1. CsTl3K4S4 (No. 6): r2SCAN electron band mass 0.66 m_e
2. Sc5AgSeS7 (No. 160): PBEsol electron band mass 0.61 m_e
3. Li3SbO4 (No. 13): r2SCAN electron band mass 0.60 m_e
4. InAl2B2As5 (No. 8): BEEF-vdW electron band mass 0.33 m_e
5. K2MgZrSe3S (Pm): MVS (remark: doubtful) electron band mass 0.65 m_e
6. Na2ZrCl6 (No. 148), two-dimensional crystal, layer count 3: LDA (remark: doubtful) electron band mass 2.11 m_e
7. In3Ga3S2Te4 (No. 8): rVV10 electron band mass 0.25 m_e
8. SnS2 (No. 166), two-dimensional crystal, 1 monolayer: TASK electron band mass 0.39 m_e
9. SrZrSbAsO8 (No. 8): r²SCAN+rVV10 electron band mass 0.61 m_e
10. HfZr5S2Se10 (P1): r²SCAN+D3(BJ) (remark: doubtful) electron band mass 0.54 m_e
11. Sc4CuAg3O8 (No. 166): r2SCAN electron band mass 0.63 m_e
12. KSnFI2 (No. 11), two-dimensional crystal, layer count 2: rVV10 (remark: doubtful) electron band mass 0.50 m_e